First-principles data

PBE gives KPtTl3 (space group Pm-3m) a volumetric mass density of 8.48 g/cm^3, a decomposition energy ΔE_d (compound minus competing phases) of 54 meV/atom, a cohesive energy of the solid of 2.53 eV atom⁻¹ and a DOS at the Fermi level of 0.67 per eV per atom.
r²SCAN+U predicts that the barium gadolinium molybdenum oxide Ba2GdMoO6 (space group C2/m) has a volumetric mass density of 6.83 g/cm^3 and a decomposition energy ΔE_d (compound minus competing phases) of -35 meV/atom.
r2SCAN gives ScCoNi2 (space group P63/mmc) a volumetric mass density of 7.30 g/cm^3, a decomposition energy ΔE_d (compound minus competing phases) of 142 meV/atom, a cohesive energy of the solid of 4.74 eV atom⁻¹ and a DOS at the Fermi level of 0.67 per eV per atom.
r²SCAN+D4 gives IBrCl2 (space group P-1) a volumetric mass density of 3.49 g/cm^3.